Calculated properties

compound & symmetry & system & functional & remark & result \\
\hline
Cd4Te3S & Pmm2, orthorhombic & nitrogen substituting for sulfur (N_{S}), in the growth limit that most favours this defect & r²SCAN+rVV10 with HSE06 band edges & - & formation energy at the VBM for charge state 0 3.25 eV; formation energy at the VBM for charge state -1 3.29 eV \\
olivine-type Mg2SiSe4 & - & silicon antisite on the selenium site (Si_{Se}), Wyckoff position 8d at (0.17, 0.52, 0.25) & DD-RSH-CAM & further charges may be stable & trap level E_t − E_v (−/0) 2.39 eV; trap depth E_c − E_t (−/0) 1.18 eV; trap level E_t − E_v (2−/−) 2.91 eV; trap depth E_c − E_t (2−/−) 0.65 eV \\